Simulation summary

crystal  system  method  remark  result
surface-fluorinated (-111)-oriented monoclinic HfO2 (fluorine areal density 18.3 nm⁻²)  surface O atom (bonded to 2 Hf; 3.5 Å below the adsorbate-free surface's top heavy atom) beside intact adsorbed AlMe2(OiPr), surface coverage 0.76 nm⁻²  PBEsol ΔSCF on r²SCAN+rVV10 geometries  its lab check passed, but had no case like this; the surface is metastable, as it has a lower form; a bond of the surface opens  O 1s core ionization energy (relative to the vacuum level of the surface with no adsorbate, calibrated using one experimental peak) 536.83 eV; O 1s BE shift from the substrate signal -1.00 eV
fluorine-terminated anatase TiO2(101) (5.2 terminal F/nm², 5.2 bridging F/nm²)  O atom (bonded to C, and to Ti of the surface) of intact adsorbed acetic acid, surface coverage 0.86 nm⁻²  r²SCAN ΔSCF on r²SCAN+rVV10 geometries  its lab check passed, but had no case like this  O 1s core ionization energy (relative to the vacuum level of the surface with no adsorbate, calibrated using one experimental peak) 539.06 eV; O 1s BE shift from the substrate signal 1.72 eV; O 1s initial-state shift vs. the substrate line 0.08 eV; final-state (screening) contribution to the O 1s binding energy shift from the substrate line 1.64 eV
(101)-oriented α-cristobalite SiO2 with a single-silanol surface concentration of 4.9 × 10¹⁴ cm⁻²  surface O atom (bonded to Si, and to Al of the adsorbate; 0.3 Å below the adsorbate-free surface's top heavy atom) beside the adsorbed product of the step O-AlMe2* + N2O → O-AlMe(OMe)* + N2 (earlier: AlMe3 monomer binds at O-H and loses Me as CH4), surface coverage 0.61 nm⁻²  HSE06 ΔSCF on r²SCAN+rVV10 geometries  its lab check passed, but had no case like this; the product may have lower forms  O 1s core ionization energy (relative to the vacuum level of the surface with no adsorbate, calibrated using one experimental peak) 536.74 eV; O 1s BE shift from the substrate signal -1.21 eV
hydroxylated monoclinic ZrO2(-111), with 4.5 bridging OH per nm²  surface O atom (bonded to 2 Zr; 0.4 Å below the adsorbate-free surface's top heavy atom) beside the adsorbed product of the step O-H* + (O)2Zr(C5H5)(NMe2)* → (O)3Zr(C5H5)* + HNMe2 (earlier: ZrCp(NMe2)3 binds at O-H and loses NMe2 as HNMe2, then the grafted group loses NMe2 as HNMe2 to another O-H), coverage 0.75 per nm²  PBEsol ΔSCF on r²SCAN+rVV10 geometries  its lab check passed, but had no case like this; the product may have lower forms  O 1s core ionization energy (relative to the vacuum level of the surface with no adsorbate, calibrated using one experimental peak) 533.87 eV; O 1s BE shift from the substrate signal -0.96 eV